Computed values

According to ωB97M-V//ωB97X-D3(BJ), the gas-phase ion-pair formation e⁻ + PCl2(OiPr) → PCl2⁻ + OiPr⁺ (rearranged) + e⁻ (remark: not checked against measurements) has a thermochemical reaction threshold ΔE(0 K) of 7.80 eV. According to PBE0-D3(BJ)//ωB97X-D3(BJ), the gas-phase dissociative electron attachment e⁻ + W(iPr)F5 → W(iPr)F4 + F⁻ (remark: not checked against measurements) has a thermochemical reaction threshold ΔE(0 K) of 1.01 eV. At the PBE0-D3(BJ)//ωB97X-D3(BJ) level, the production of OH⁻ plus Si(OH) by dissociative attachment of a free electron to vapor-phase Si(OH)2 (remark: not checked against measurements) shows a thermochemical reaction threshold ΔE(0 K) of 3.60 eV. According to ωB97M-V//ωB97X-D3(BJ), the gas-phase ion-pair formation e⁻ + BMe3(NH3) → BMe2(NH3)⁺ + CH3⁻ + e⁻ (remark: not checked against measurements) has a thermochemical reaction threshold ΔE(0 K) of 8.60 eV. At the ωB97M-V//ωB97X-D3(BJ) level, dissociative electron attachment to gas-phase SiF(NCO) yielding F⁻ and Si(NCO) (remark: not checked against measurements) shows a thermochemical reaction threshold ΔE(0 K) of 3.06 eV. At the PBE0-D3(BJ)//ωB97X-D3(BJ) level, the gas-phase dissociative electron attachment e⁻ + Sn(iPr) → Sn + iPr⁻ (remark: not checked against measurements; an atom's spin-orbit lowering may be too small) shows a thermochemical reaction threshold ΔE(0 K) of 2.20 eV. At the B2GP-PLYP-D3(BJ)//ωB97X-D3(BJ) level, the gas-phase ion-pair formation e⁻ + GeH2Et2 → GeHEt2⁺ + H⁻ + e⁻ (remark: not checked against measurements) shows a thermochemical reaction threshold ΔE(0 K) of 9.54 eV. At the B2GP-PLYP-D3(BJ)//ωB97X-D3(BJ) level, the gas-phase dissociative electron attachment e⁻ + c-C6H12 → C6H11 (SMILES [CH]1CCCCC1) + H⁻ (parent molecule: cyclohexane) (remark: not checked against measurements) shows a thermochemical reaction threshold ΔE(0 K) of 3.59 eV.